Compound	Symmetry	Functional	Remark	Bulk elastic modulus [GPa]
Cd3Zn2SeTe4	R3m, no. 160	PET-MAD-S 1.6 (machine-learned potential)	-	43
BeCd3Te4	P-43m, no. 215	hybrid DFT (HSE06)	-	44
LaZn3Ge	Fmm2, no. 42	MACE-MPA-0 (machine-learned potential)	-	75
MnFe5Pt2Ni8	P1, no. 1	MACE-MPA-0 (machine-learned potential)	-	185
Cd5Zn2Se7	R3m, no. 160	DFT-PBEsol	-	54
Al4Zr3O12	R-3, no. 148	rigid-ion Morse (force field)	-	257
NaInAs	P-1, no. 2	DFT (r2SCAN)	-	31
BeCdSi2P4	I-4, no. 82	DFT-PBEsol	-	89
Nb3V3CoRh	R3, no. 146	hybrid DFT (HSE06)	-	226
TiV3ZnAlC2	Cm, no. 8	MACE-MPA-0 (machine-learned potential)	-	172
WPd5Cu4	P4/mmm, no. 123	DFT-PBEsol	-	200
Ti2GeO6	P4_2/mnm, no. 136	rigid-ion Morse (force field)	-	244
MgHgS2	Pmc21	DFT-PBEsol	-	58
Hf4CoZn	P4/mmm	SevenNet-0 (machine-learned potential)	-	116
Te2AsPS	C2/m, no. 12	PET-OMAD-S+D3(BJ) (machine-learned potential)	-	54
LaFeCoB2	I-4m2, no. 119	DFT-PBEsol	doubtful: it relaxed to a cell whose proportions differ from the given one's by over 8%	142